First-principles data

an N dangling bond (backed by two Si) with added F near the interface of Si3N4 on the polar faces of GaN, 2.7 Å into the amorphous Si3N4 from interface 1, the Ga face, (0001), of GaN against Si3N4 by r²SCAN (remark: one site in one model; the site was built around H, so may be tight; a lower structure may be missing; the passivant doesn't stay bonded at the defect; the defect moves or rebonds away from this site; not checked against measurements) => binding energy of F referenced to interstitial F (4.7 Å into the amorphous Si<sub>3</sub>N<sub>4</sub>), Fermi energy at mid-gap of GaN, positive = bound -0.75 eV, E<sub>bind</sub>(F) referenced to F interstitial 4.7 Å deep in a-Si<sub>3</sub>N<sub>4</sub>, E<sub>F</sub> = E<sub>C</sub> of GaN, positive for binding -0.99 eV
H_i defect in amorphous In-Sn oxide, cation ratio In:Sn = 9:1, 153-atom sample no. 3, Fermi level at the conduction band minimum, against ½H2 by HSE06 (relaxed in HSE06) (remark: a learned potential made the glass; the activation energy is too high, to judge by measurements on In-Ga-Zn oxides) => ΔE<sub>f</sub>(min) + ΔE<sub>m</sub>(long-range) for charge state +1 -0.19 eV
clean Ir(111) surface, surface Ir atom (bonded to 9 Ir, and to W of the adsorbate; level with the adsorbate-free surface's top heavy atom) beside intact adsorbed WCl5, coverage 0.98 per nm² by RPBE ΔSCF on r2SCAN+rVV10 geometries (remark: its lab check passed, but had no case like this) => Ir 4f7/2 binding energy (referenced to the Fermi level, calibrated to one measured line) 60.60 eV, XPS chemical shift of Ir 4f7/2 from the substrate component -0.21 eV
OH-terminated amorphous HfO<sub>2</sub> (6.7 OH nm⁻²), C atom (bonded to 3 H and N; one of 4 alike) of intact adsorbed SiH2(NMe2)2, coverage 0.84 per nm² by PBEsol ΔSCF on r2SCAN+rVV10 geometries (remark: its lab check passed, but had no case like this; one small patch, and a learned potential made the glass) => C 1s core ionization energy (relative to the vacuum level of the surface with no adsorbate, calibrated using one experimental peak) 290.04 eV
*CoH(PF<sub>3</sub>)<sub>4</sub> decomposition to *CoH(PF<sub>3</sub>)<sub>3</sub> + *PF<sub>3</sub> over the Si-terminated (111) facet of CoSi<sub>2</sub> already covered by 4.7 I adatoms per nm², 1.49 nm² cell by optB88-vdW//rev-vdW-DF2 (remark: the same calculation in rev-vdW-DF2 missed its lab check on clean surfaces' barriers; only an estimate, as no saddle converged) => forward barrier E<sub>a</sub>,fwd, referenced to the adsorbed reactant 1.84 eV, E<sub>TS</sub> relative to the gas-phase reactant 1.15 eV, coverage-induced shift of the transition-state energy from its clean-surface value, both relative to the gas phase 0.35 eV
GaN(0001) with three NH<sub>2</sub> and one NH<sub>3</sub> per four top-layer Ga atoms, one on each, etch step *Ga + *NH2 + HCl(g) + H2O(g) → *Ga-Cl + H2O(g) + NH3(g) (HCl turning NH2 into NH3, with H2O as the proton's relay), 1.05 nm² cell by HSE06-D3(BJ)//r2SCAN+rVV10 (remark: not checked against measurements; the polar slab has an unscreened field; the saddle may be that of another motion) => energy barrier referenced to an intermediate 1.19 eV, TS energy relative to separated reactants -0.31 eV, reverse barrier height referenced to the adsorbed products 1.54 eV
amorphous In-Ga oxide (In:Ga = 2:1), O atom (bonded to 2 In and 1 Ga; 3.00 Å from the defect) at interstitial H (charge -1; as H on metal; nearest metals In at 1.8 Å, In at 2.0 Å, Ga at 2.7 Å, In at 3.5 Å and In at 3.6 Å) by r²SCAN (remark: not checked against measurements; a learned potential made the glass; usually not the lowest form at this charge; includes a lasting rearrangement of the glass; without the cell's charged background, about 0.2 eV higher per unit of positive charge; with the core hole its sign may differ) => initial-state O 1s core-level binding energy shift relative to the O average in the defect-free film 0.02 eV, initial-state oxygen 1s core-electron binding energy minus that of the same atom without the defect -0.33 eV
dissociation SiH<sub>3</sub>CH<sub>3</sub>* → SiH<sub>2</sub>CH<sub>3</sub>* + H* on the mixed Ni/Si-terminated NiSi(111) surface precovered with 1.9 dmap per nm², 1.54 nm² cell, dmap: 1-dimethylamino-2-propoxide by rev-vdW-DF2 (remark: this method missed its lab check on clean surfaces' barriers; the layer rearranges into a lower form than its reference; the layer has a lower arrangement that the search missed; the saddle has no imaginary mode on a rigid slab; the barrier may be too low, as DFT didn't follow the whole path; the top lies below the separated reactants or products) => activation energy of the reverse reaction from the separately adsorbed products 1.17 eV
Si(110), with one H on each top Si atom, etch step (*Si)Si(OH)3 + H2O(g) + NH3(g) → *SiH + NH3(g) + Si(OH)4(g) (H2O breaking the last Si-Si back bond, with NH3 as the proton's relay; once the site has reacted with 2 H2O), 1.25 nm² cell by r2SCAN+rVV10 (remark: may include the relief of strain in an etched pit) => ΔZPE of reaction (isolated reactants to isolated products) -0.01 eV
B4 ZnO, N substitutional on O next to an Ag substitutional on Zn (N<sub>O</sub>–Ag<sub>Zn</sub>), charge +1, spin 1/2, about Cs symmetry, nucleus: O with 4 Zn at 1.94 to 1.98 Å, 4.08 Å from the atom with the most spin, mean of 2 alike by HSE (remark: this charge is never the stable one; the ground state is unsure) => integrated p spin density inside the atomic PAW sphere -0.012 electrons
(101) surface of α-cristobalite SiO<sub>2</sub> with 4.9 Q³ silanols/nm², band of the O-H stretch of hydrogen-bonded OH bonded to Al and Si (one mode per cell) at the reacting site after the step O-SiMe3* + AlMe3 → O-AlMe2* + SiMe4 (earlier: SiMe3(NMe2) binds at O-H and loses NMe2 as HNMe2), 1.6 nm² cell by rev-vdW-DF2 (remark: not checked against measurements; the product may have lower forms) => I<sub>IR</sub> per cell (E ⊥ surface) 0.2 km/mol
amorphous In-Ga oxide (In:Ga = 1:1), Ga atom (with a share of the trapped electrons; neighbours O at 1.91, 1.92 and 1.94 Å; nearest metal In at 2.69 Å; 1.72 Å from the defect) at an O vacancy holding one H (charge -1; as H on metal; the missing O was bonded to 3 In and 1 Ga; nearest metals In at 1.6 Å, Ga at 1.7 Å, In at 2.4 Å, In at 2.4 Å and Ga at 3.6 Å) by r²SCAN (remark: such values missed their lab check; a learned potential made the glass; metals trap two of the electrons, and in HSE06 such forms are almost never as stable as charge +1) => ⁷¹Ga quadrupole coupling constant (C_Q) -15.5 MHz, quadrupole asymmetry parameter η 0.77
amorphous In-Zn-O with In:Zn = 2:1, In atom (bonded to 6 O; 3.32 Å from the defect) at interstitial H (charge -1; as H on metal; nearest metals Zn at 1.6 Å, Zn at 1.8 Å, Zn at 2.9 Å, In at 2.9 Å and In at 3.1 Å) by r²SCAN (remark: such values missed their lab check, which had only other elements; a learned potential made the glass; usually not the lowest form at this charge) => indium-115 quadrupolar coupling C_Q -187 MHz, quadrupole asymmetry parameter η 0.85
clean Mo(110) surface, Al atom (bonded to C, and to 3 Mo of the surface) of intact adsorbed AlHMe2, coverage 0.89 per nm² by r2SCAN on r2SCAN+rVV10 geometries (remark: partly dissociated, with a bond stretched by over 18%; at best metastable, as a reacted form is lower) => Bader atomic charge q(Al) in the electronic ground state 1.69 e, net Bader charge of the core-ionized aluminum atom, core-hole charge included 0.93 e, change in adsorbate Bader electron population from the ground state to the core-hole state (overestimates electron transfer) 1.51
ZB InP, Bi substitutional on In (Bi<sub>In</sub>), in its lowest form at each charge by r²SCAN => elastic dipole P at charge +1, Fermi level at the valence band maximum, with P<sub>ij</sub> = P δ<sub>ij</sub> (positive for expansion of the host) 5.8 eV
ordered Ga<sub>0.875</sub>Al<sub>0.125</sub>As (F-43m, #216), Ca substitutional on Al (Ca<sub>Al</sub>), an ordered alloy by HSE (remark: not checked against measurements) => highest stable charge state 0.00 e, lowest value of q among the stable charge states -1 e
amorphous Ga-Zn oxide (Ga:Zn = 5:1), O atom (bonded to 3 Ga; to 2 Ga and 1 Zn without the defect; 2.82 Å from the defect) at an O vacancy holding one H (charge +1; as H on metal; the missing O was bonded to 3 Ga and 1 Zn; nearest metals Ga at 1.7 Å, Ga at 2.1 Å, Ga at 2.3 Å, Zn at 2.8 Å and Ga at 3.5 Å) by r²SCAN (remark: not checked against measurements; a learned potential made the glass; without the cell's charged background, about 0.2 eV higher per unit of positive charge; with the core hole its sign may differ) => initial-state O 1s core-level binding energy shift relative to the O average in the defect-free film 0.10 eV, initial-state oxygen 1s core-electron binding energy minus that of the same atom without the defect 0.23 eV
AlN(10-10) surface with one OH on every surface Al atom and one H on every surface N atom, etch step *Al + *NH + HF(g) + HF(g) → *Al-F + *NH-H + HF(g) (HF splitting its H-F bond over Al and NH, with a second HF as the proton's relay), 0.93 nm² cell by RPBE//r2SCAN+rVV10 (remark: not checked against measurements; other bonds change too; the surface is metastable, as it has a lower form) => E(separated products) − E(separated reactants) 0.53 eV, final-state energy relative to the separated reactants (products still adsorbed) 0.17 eV, energy required to desorb the volatile reaction product 0.36 eV
the reaction Co(tmeda)Cl2* + O* → Co(CH3N(CH3)CH2CHN(CH3)CH3)Cl2* + OH* on Co(0001), tmeda: tetramethylethylenediamine by harmonic transition-state theory on rev-vdW-DF2 (remark: this method missed its lab check on barriers; a bond is so stretched that an adsorbate may be little more than its pieces; the barrier may be far too high, as the path may not begin at the reactant's lowest pose; further bonds break past the saddle) => 200 °C forward rate constant per site at unit coverages, log10(k/s⁻¹) -11.9, 300 °C forward rate constant per site at unit coverages, log10(k/s⁻¹) -7.2, 400 °C forward rate constant per site at unit coverages, log10(k/s⁻¹) -3.9
HfSiO<sub>4</sub> (I4<sub>1</sub>/amd, #141), Zn substitutional on Hf (Zn<sub>Hf</sub>), net spin 1 μB at charge +1 and 0 μB at charge 0 by DD-r2SCAN (remark: the same atoms are lower as another defect) => (0/1+) level relative to the valence band maximum 1.30 eV, donor ionization energy (0/1+) 7.28 eV
an isolated pair of neutral Lu atoms, lowest electronic state found, relative to the separate atoms by scalar-relativistic ωB97M-V (remark: not checked against measurements) => interaction potential at an internuclear distance of 2.6 Å -0.716 eV
amorphous In-Ga-O with In:Ga = 1:2, O atom (bonded to 2 In and 1 Ga; 3.73 Å from the defect) at an O vacancy holding one H (charge -1; as H on metal; the missing O was bonded to 3 In and 1 Ga; nearest metals Ga at 1.8 Å, In at 2.2 Å, In at 2.4 Å, In at 2.7 Å and Ga at 2.8 Å) by r²SCAN (remark: such values missed their lab check; a learned potential made the glass; metals trap two of the electrons, and in HSE06 such forms are almost never as stable as charge +1; includes a lasting rearrangement of the glass) => oxygen-17 quadrupolar coupling C_Q 6.28 MHz, quadrupole asymmetry parameter η 0.26
gas-phase dissociative ionization e⁻ + SnCl2(NEtMe) → SnCl2⁺ + NEtMe + 2 e⁻ by CCSD(T)//ωB97X-D3(BJ) (remark: not checked against measurements) => thermodynamic threshold (T = 0 K) 11.08 eV
NH<sub>3</sub>-assisted aqueous H<sub>2</sub>O<sub>2</sub> oxidation of Si-H in the SiH<sub>2</sub>(SiH<sub>3</sub>)-H model cluster of silicon, 3 further explicit waters, etchant at 1 mol/L, its parts already together, multistep oxidation by r2SCAN-D4/SMD//B3LYP-D4 (remark: this method missed its lab check) => Gibbs free energy of activation ΔG‡ at 25 °C for the greatest climb from the reactants or any previously reached minimum 66.8 kJ/mol, common logarithm of the transition-state theory (TST) rate per bond per second with 1 molar pre-associated etchant at 25 °C 1.1